Computed values

Calculations on ScGa2AlN4 in P-42m, #111 (pressure: 12 GPa) with DFT (PBEsol) (remark: without LO-TO splitting) yield an ω_max(Γ) of 736 1/cm. With GW (G0W0 from PBE), we obtain for B3 zinc monoxide a calculated electronic band gap of 1.74 eV. In experiments on it, the band gap is 3.27 eV (zinc blende). With DFT (PBE), we obtain for ReMoO6 in P4/nmm, #129 a V/N of 13.8 Å3/atom. With DFT (PBE), we obtain for Ta6V4Au5 in P42/mnm, #136 a unit-cell edge length a of 9.962 Å and a c of 5.075 Å.